At the rev-vdW-DF2 level, CH3N(C)CH2CN(CH2)CH3 adsorbed on Ni(111) shows a minimum bond length from adsorbed-species carbon to surface nickel of 1.85 Å, a minimum bond length from adsorbed-species nitrogen to surface nickel of 1.99 Å, a d$_{max}$(C-N) within the adsorbate of 1.48 Å and a d(C–C) in the adsorbate of 1.54 Å.

According to vdW-DF2, CoCp(CO)2 adsorbed on bare NiAl(110) (coverage 1.08 per nm², intact) has a min. d(C–Ni), adsorbate C to surface Ni of 1.95 Å.